- Co<sub>4</sub>InO<sub>8</sub> [F-43m], substitutional Rh impurity at the Co site (Rh<sub>Co</sub>), substituted fraction x = 1/8: PBEsol near-Fermi-level density of states (DOS, window half-width ≈ 0.4 eV) 0.813 states/eV per atom, degree of spin polarisation around E<sub>F</sub> -29.42 %, total spin magnetic moment of the cell 1.962 μ_B, maximum local spin moment 0.253 μ_B